First-principles data

| Formula | Space group | Case | Theory | Remark | Result |
|---|---|---|---|---|---|
| a free-standing (001) film of 8 cation layers cut from polar orthorhombic (Pca21) ZrO2 | - | polar axis c, with 2 H2O taken up on each face per 27 Å² cell, faces named by its polarization as cut | r²SCAN+rVV10 | not checked against measurements; the film left that phase as it relaxed, and what it became depends on the search | percentage change from bulk in the separation of cation layers 1 and 2 (labelled from the positively polarised face) 9.0 %; percentage change from bulk in the separation of cation layers 2 and 3 (labelled from the positively polarised face) -7.2 %; percentage change from bulk in the separation of cation layers 3 and 4 (labelled from the positively polarised face) 11.1 %; percentage change from bulk in the separation of cation layers 4 and 5 (labelled from the positively polarised face) -8.1 %; percentage change from bulk in the separation of cation layers 5 and 6 (labelled from the positively polarised face) 11.4 %; percentage change from bulk in the separation of cation layers 6 and 7 (labelled from the positively polarised face) -8.3 % |
| cluster of 4 Ni atoms on Ti(0001) | - | unreacted with the surface | PBEsol | the same calculation in r2SCAN+rVV10 missed its lab check; the program warned about an electronic state; the slab's magnetism may be an artefact | energy of the heaped or upright form less the flat-lying form 2.45 eV |
| the gas-phase reaction TeHCl → Te + HCl | - | - | CCSD(T)//PBE0-D3(BJ) | not checked against measurements; spin-orbit coupling is treated only roughly | enthalpy of reaction at 298 K 83.4 kJ mol⁻¹ |
| Hf0.5Zr0.5O2 with the monoclinic P21/c structure, Sc acceptors on 6.25% of the cation sublattice, O-site vacancies (1.56%) providing charge compensation | - | stress-free, one quasi-random Hf15Zr15Sc2O63 cell | LDA | not checked against measurements | short lattice constant of the pseudocubic cell 5.074 angstrom; second-longest pseudocubic lattice parameter 5.149 angstrom; longest pseudocubic lattice constant 5.231 angstrom |
| [Ni(OH)2(H2O)4] species in an aqueous medium | - | octahedral, triplet | ωB97M-V/SMD//B3LYP-D4 with no outer waters | - | Ni IAO atomic charge 1.38 e; ⟨q_IAO⟩ of the H₂O ligands 0.05 e; average net charge per OH⁻ ligand from IAO population analysis -0.79 e; charge of the most positive hydrogen atom in the intrinsic atomic orbital basis 0.428 e; N_α − N_β on Ni 1.78 |
| rhombohedral BaTiO3 | R3m | Hf on Ti's site | r2SCAN | this charge state isn't settled | nearest-neighbour Hf–O distance, charge state +1 2.04 angstrom; off-center displacement of Hf (charge state +1) 0.11 angstrom |
| reaction Rh(EtCp)(CO)2* + O* → Rh(cyclo[C(CHCH3)CHCHCHCH])(CO)2* + OH* on Rh(111) | - | - | harmonic transition-state theory on r²SCAN+rVV10//rev-vdW-DF2 | the same calculation in rev-vdW-DF2 missed its lab check on barriers; a ligand is bound by another atom than usual; the barrier may be too low, as DFT didn't follow the whole path; the slab's lower magnetic state isn't used | 300 °C reverse rate constant per site at unit coverages, log10(k/s⁻¹) -1.2 |
| aqueous cleavage of the Si-H bond of Si(AsH2)(SiH3)(OH)-H (a cluster model of silicon with arsenic) by F⁻ | - | 3 further explicit waters, etchant at 1 mol/L, associative path | r²SCAN-D4/SMD//B3LYP-D4 | this method missed its lab check; in ωB97M-V/SMD it lies below a neighboring minimum, so is no barrier from that side | free energy of the H-transfer transition state TS3 relative to the isolated reactants at 25 °C 42.9 kJ mol⁻¹ |